Sn$_3$S$_5$Se in R3, #146 | rMS-RPBEl (remark: doubtful: it includes the strain energy of another functional's geometry) | enthalpy of formation -0.29 eV/atom
Mn$_2$Pd$_8$Ga in C2/m, #12 | GGA-PBEsol (remark: not the ground state) | volumetric mass density 10.82 g/cc | nearest-neighbor distance averaged over all atoms 2.641 angstrom | lattice parameter along the a axis 13.75 angstrom | unit cell dimension b 3.961 angstrom | c-axis lattice parameter 6.011 angstrom | conventional-cell β 104.9 °
MgZrCo$_2$ in Fm$\bar{3}$m, #225, (110)-plane biaxial strain: +1.5% | r²SCAN | V/N 14.6 Å³/atom
LiGeBiSe$_3$ in P3m1, #156, P3m1 atomic arrangement with 50% mixed pairs | BLYP | V/N 28.4 Å³/atom